{"compound": "PbK2SeTe", "space_group": "P2_1/m", "method": "PBEsol", "mean electron effective mass [electron masses]": 0.36}
{"compound": "Si3GeS4Se4", "space_group": "P1", "method": "rev-vdW-DF2", "mean electron effective mass [electron masses]": 0.84}
{"compound": "Zn3Sn5O8", "space_group": "P4mm", "method": "r2SCAN+rVV10", "mean electron effective mass [electron masses]": 0.80}
{"compound": "Bi4GaIn3Ba4", "space_group": "P3m1", "method": "r2SCAN", "mean electron effective mass [electron masses]": 0.45}